First-principles data

crystal  space group  theory  formation energy [eV per atom]
MnLi5O4  No. 41  PBE+U  -2.09